B6P5N (#189); RPA@r2SCAN (remark: doubtful: the cell and its end members may not have kept one structure); enthalpy of mixing ΔH_mix from the P63/mmc end members BN and BP: 174.4 meV/atom